[r2SCAN+rVV10] CsZr6Te2 [I4/mmm]: weighted surface energy of the Wulff shape = 0.63 J m-2, dominant facet family's share of the equilibrium crystal shape (ECS) area = 64 %, equilibrium crystal shape (ECS) flatness = 3.49, particle elongation (Gibbs–Wulff construction) = 1, sphericity of the Wulff shape = 0.71, formation energy ΔE_f for a 5 nm crystallite = -0.360 eV per atom
[r2SCAN] Zr₃HfSi₅Se [Cmcm]: weighted surface energy of the Wulff shape = 0.59 J m-2, dominant facet family's share of the equilibrium crystal shape (ECS) area = 74 %, equilibrium crystal shape (ECS) flatness = 5.61, particle elongation (Gibbs–Wulff construction) = 1.08, sphericity of the Wulff shape = 0.57, formation energy ΔE_f for a 5 nm crystallite = -0.780 eV per atom
[r2SCAN+rVV10] In₁₀Sc₁₉Rb₄ [P3̄m1]: weighted surface energy of the Wulff shape = 0.26 J m-2, dominant facet family's share of the equilibrium crystal shape (ECS) area = 80 %, equilibrium crystal shape (ECS) flatness = 7.4, particle elongation (Gibbs–Wulff construction) = 1, sphericity of the Wulff shape = 0.50, formation energy ΔE_f for a 5 nm crystallite = -0.258 eV per atom
[r2SCAN] Al₇LiO₂N₆ [P2/m]: weighted surface energy of the Wulff shape = 1.10 J m-2, dominant facet family's share of the equilibrium crystal shape (ECS) area = 65 %, equilibrium crystal shape (ECS) flatness = 3.47, particle elongation (Gibbs–Wulff construction) = 1.33, formation energy ΔE_f for a 5 nm crystallite = -1.802 eV per atom